orthorhombic Cu₂GeSe₂Te [Imm2]; optB88-vdW; DOS near EF (about ±0.2 eV) 0.086 states/eV per atom